Simulation summary

baddeleyite-type HfO2, Ba_{Hf}-F_{O} associate, O site with 3 Hf ligands, mean bond length 2.08 Å, net spin moment 1 μB when the charge is 0 and 0 μB when it is -1; r2SCAN (remark: one charge is never the lowest (negative U); such energies were too low in their lab check); vertical emission energy for radiative electron capture at charge state 0 2.43 eV